Computed values

step in which adsorbed NH$_{3}$ and adsorbed I react to give adsorbed NH$_{2}$ and adsorbed HI on Al/Sc-terminated Al$_{3}$Sc(111) / optB88-vdW//rev-vdW-DF2 (remark: the same calculation in rev-vdW-DF2 missed its lab check) / activation barrier from the separately adsorbed reactants 1.61 eV
α-cristobalite SiO$_{2}$(101) surface with 4.9 single silanol groups per nm², band of the scissor of NH2 bonded to Hf and N (one mode per cell) at the reacting site after the step O-HfCl3* + N2H4 → O-HfCl2(NHNH2)* + HCl (earlier: HfCl4 binds at O-H and loses Cl as HCl), in-plane cell area of 1.6 nm² / DFT-PBEsol (remark: not checked against measurements; the product may have lower forms) / infrared intensity (per cell, field normal to the surface) 7.2 km/mol
β-Si3N4 (P63/m), C on Si's site next to O on N's site, charge -2, spin 1/2, on the N site with 3 Si at a mean 1.74 Å, about C1 symmetry, nucleus: C with 2 N at 1.45 to 1.46 Å and 1 Si at 1.95 Å, part of the defect and with the most spin / r²SCAN on HSE06 geometries (remark: in a test radical the isotropic part was over 25% off the all-electron value) / isotropic ¹³C hyperfine coupling a 239 MHz / axial ¹³C hyperfine coupling b (A∥ = a + 2b) 80.3 MHz
InGaZnO$_{4}$ in a low-density amorphous state at 5.24 g/cm³, O atom (bonded to 1 In, 1 Ga and 1 Zn; 2.85 Å from the defect) at an O vacancy holding one H (charge -1; as H on metal; the missing O was bonded to 2 In and 2 Zn; nearest metals Zn at 2.1 Å, In at 2.2 Å, In at 2.3 Å, Zn at 2.3 Å and Ga at 3.4 Å) / DFT-r2SCAN (remark: not checked against measurements; a learned potential made the glass; it may ionize in a larger cell; metals trap two of the electrons, and in HSE06 such forms are almost never as stable as charge +1; without the cell's charged background, about 0.2 eV higher per unit of positive charge; with the core hole its sign may differ) / initial-state O 1s binding-energy shift (relative to its element's mean in the defect-free film) 0.05 eV / initial-state O 1s binding-energy shift (relative to the same atom without the defect) -0.04 eV
Si(100)-(2×1), with one Cl on each dimer atom, etch step (*Si)GeCl3 + *Si-Cl → *Si-*Si + GeCl4(g), where the two that stay were already bonded before the step (GeCl4 leaving, with a neighbour's Cl; once the site has reacted with 2 Cl2; Ge in place of the reacting Si atom), 1.18 nm² cell / RPBE//r²SCAN+rVV10 (remark: not checked against measurements; includes the strain of a crowded layer) / reaction energy (to the separated products, at the best site found) -2.71 eV / reaction energy (to the adsorbed products, before desorption) -1.94 eV
the aqueous cleavage of the Si-F bond of SiH3-F by OH⁻, 3 further explicit waters, etchant at 1 mol/L, associative path / ωB97M-V/C-PCM//B3LYP-D4 (remark: this method missed its lab check) / Gibbs energy of the reactant complex relative to the separated reactants (25 °C) 34.8 kJ/mol / Gibbs energy of the intermediate relative to the separated reactants (adduct, 25 °C) -30.0 kJ/mol / Gibbs energy of the second transition state relative to the separated reactants (Si-F breaks, 25 °C) -14.6 kJ/mol / Gibbs energy of the product complex relative to the separated reactants (25 °C) -33.5 kJ/mol
pristine RuAl (110) facet, intact adsorbed BH3, θ = 1.00 nm⁻² / r²SCAN on r²SCAN+rVV10 geometries (remark: partly dissociated, with a bond stretched by over 18%) / work function with the adsorbate 4.80 eV
clean (111) surface of bixbyite Y$_{2}$O$_{3}$, reaction Y* + BCl3(g) → [1 B in Y's place]* + YCl3(g) at a top Y atom (originally bonded to 5 O), surface area of 1.94 nm² per cell / rev-vdW-DF2//r²SCAN+rVV10 (remark: not checked against measurements) / reaction energy of the conversion 0.85 eV